HfTaIn4 (#123) by rev-vdW-DF2 (remark: doubtful: it includes the strain energy of another functional's geometry) → energy of mixing from HfIn2 and TaIn2 in the P4/mmm structure -6.725 meV/atom